Calculated properties

[r²SCAN + transition-state theory with a kT/h prefactor] near-interface N dangling bond back-bonded to two Si and one Ga for Si3N4 on polar GaN faces, 1.5 Å into the amorphous Si3N4 from interface 1, the Ga face, (0001), of GaN against Si3N4, total charge 0, reaction: N• + H2 → N-H + H (remark: one path at one site in one model; the released atom ends up bonded, not free; not checked against measurements): log10 of the ZPE-corrected reverse rate constant in s⁻¹ at 125 °C = -7.7, log10 of the ZPE-corrected reverse rate constant in s⁻¹ at 400 °C = 0.9
[HSE06 on r²SCAN geometries] amorphous InGaZnO4 (cooled at 270 K/ps), Ga atom (bonded to 4 O; 2.78 Å from the defect) at an O vacancy (charge 0; the missing O was bonded to 3 In and 1 Ga; nearest metals In at 1.5 Å, In at 2.1 Å, In at 2.4 Å, Ga at 2.8 Å and In at 3.7 Å) (remark: such values missed their lab check; a learned potential made the glass): ⁷¹Ga QCC (C_Q) = 26.4 MHz
[r2SCAN] one added water molecule (whole or as two hydroxyls) in amorphous In-Ga oxide (In:Ga = 1:5), charge 0, as two hydroxyls, with O bonded to Ga at 1.92 Å, Ga at 2.02 Å, and O bonded to In at 2.18 Å, In at 2.21 Å (remark: a learned potential made the glass): harmonic frequency of the defect's highest localized mode with the host clamped = 3604 cm-1, average Bader charge of those O atoms = -1.29 e
[harmonic transition-state theory on optB88-vdW//rev-vdW-DF2] reaction Ti(CH3)* → Ti* + CH3* on N/Ti-terminated TiN(100) (remark: the same calculation in rev-vdW-DF2 missed its lab check on barriers): log10 of the forward rate coefficient in s⁻¹ at 200 °C = 1.4, log10 of the forward rate coefficient in s⁻¹ at 300 °C = 3.5, log10 of the forward rate coefficient in s⁻¹ at 400 °C = 4.9, log10(k_rev/s⁻¹) at 300 °C, per site at unit coverages = 10.9
[HSE06-D3(BJ)//r²SCAN+rVV10] amorphous Al2O3 with 7.2 OH per 100 Å² of surface, reaction MeSH → SMe* + H* (by S-H scission; MeSH = methanethiol), lateral cell area: 1.11 nm² (remark: r2SCAN+rVV10 missed its lab check on barriers; one patch of a glass that a learned potential made; the slab has a lower form): activation energy from the adsorbed state = 0.80 eV, apparent activation energy relative to the separated reactants = -0.03 eV
[HSE06 on r²SCAN geometries] amorphous In-Ga-Zn oxide (In:Ga:Zn = 2:1:2), O atom (bonded to 2 Ga and 2 Zn; 3.40 Å from the defect) at interstitial H (charge -1; as H on metal; nearest metals Zn at 1.8 Å, In at 1.8 Å, Zn at 3.0 Å, Ga at 3.0 Å and In at 3.0 Å) (remark: such values missed their lab check; a learned potential made the glass; usually not the lowest form at this charge; includes a lasting rearrangement of the glass): C_Q(¹⁷O) = -3.22 MHz
[r²SCAN+rVV10] Si(100)(2×1)-H, one H atop each dimer atom, etch step (*Si)2(*SiH)SiH + Br2(g) → (*Si)2(*SiH)SiBr + HBr(g) (Br2 replacing H), lateral cell area of 1.18 nm² (remark: a structure isn't fully relaxed; its electronic state is in doubt; other bonds change too; the saddle covers only part of the step): zero-point correction to the activation barrier (from an intermediate) = -0.05 eV, ZPE correction to the transition-state energy (vs. separated reactants) = -0.05 eV
[PBEsol] Al3Sc (space group Pm-3m), randomly located scandium vacancy defects (V_Sc), 2.9 defects per 100 lattice sites, i.e. 12% of the Sc sublattice: theoretical density = 3.00 g cm⁻³, volume dilatation referred to a perfect lattice of as many sites (uncertain by no less than 0.5 percentage points) = -1.3 %
[rev-vdW-DF2] CF4 adsorbed on Rh(211) (remark: this method missed its lab check on binding energies): harmonic Gibbs free energy of adsorption at 10 Pa and 200 °C = 0.87 eV, harmonic Gibbs free energy of adsorption at 10 Pa and 300 °C = 1.07 eV, harmonic Gibbs free energy of adsorption at 10 Pa and 400 °C = 1.27 eV
[RPBE on r²SCAN+rVV10 geometries] single Ir atom on suspended 1H-MoS2 monolayer with a 21.8° 5-7 tilt grain boundary having Mo-Mo bonds (remark: not checked against measurements; assumes that the spin changes freely; leaving the opening costs more): permeation barrier across the sheet, referenced to the landing site = 1.10 eV, ΔE‡ for passage through the sheet from the most stable site = 1.16 eV
[rev-vdW-DF2] reaction Ni(tmeda)Cl2* + Si* → Ni(tmeda)Cl* + SiCl* on Ni-terminated δ-Ni2Si(100) (axes b < a < c), tmeda: tetramethylethylenediamine (remark: the surface itself rearranges): d(Ni–Cl) at the transition state for the bond being cleaved = 2.81 Å, length of the forming Cl-Si bond in the transition state = 2.34 Å, magnitude of the TS imaginary frequency with the slab atoms held fixed = 37 cm-1, Q_ads^TS (Bader, net) = 0.03 e, ZPE correction to the forward barrier = -0.05 eV
[ωB97M-V without VV10//ωB97X-D3(BJ)] gaseous GeH2(OMe2), name: (dimethyl ether)dihydridogermanium: μ_tot = 3.91 D
[ωB97M-V//ωB97X-D3(BJ)] gaseous Mo(NtBu)2Cl, name: bis(tert-butylimido)chloromolybdenum: change in cation energy upon geometry optimization from the neutral structure = -0.47 eV, ΔE_relax (anion, neutral geometry → anion geometry) = -0.14 eV
[rev-vdW-DF2//r²SCAN+rVV10] amorphous SiO2 with 4.1 OH per nm², reaction O-H* + HfCp(NMe2)3 → O-Hf(C5H5)(NMe2)2* + HNMe2 (HfCp(NMe2)3 = (cyclopentadienyl)tris(dimethylamido)hafnium) at a full inhibitor layer of butyl(dimethylamino)dimethylsilane (bound by SiMe2(nBu)(NMe2) + H* → SiC6H15* + C2H7N; 2.1 per nm²), 1.45 nm² cell (remark: not checked against measurements; an unconfirmed saddle; one patch of a glass that a learned potential made; the slab has a lower form): apparent activation energy relative to the separated reactants = 0.36 eV, activation energy from the adsorbed state = 1.06 eV, ΔETS, inhibited minus uninhibited surface, each at its best site = 1.82 eV
[scalar-relativistic r²SCAN] neutral Na atom interacting with a neutral Pd atom in vacuum, lowest electronic state found, positive when Pd carries the partial positive charge: net electric dipole at a pair distance of 1.8 Å = -3.42 D, net electric dipole at a pair distance of 2 Å = -3.75 D, net electric dipole at a pair distance of 2.2 Å = -4.20 D
[r2SCAN] amorphous oxide of In and Zn in the atomic ratio 1:2, O atom (bonded to 3 In and 1 Zn; 3.31 Å from the defect) at interstitial H (charge +1; as a hydroxyl; nearest metals Zn at 2.5 Å, Zn at 2.6 Å, In at 2.6 Å, In at 2.6 Å and Zn at 2.8 Å) (remark: such values missed their lab check; a learned potential made the glass): C_Q(¹⁷O) = 2.06 MHz, ηQ = 0.67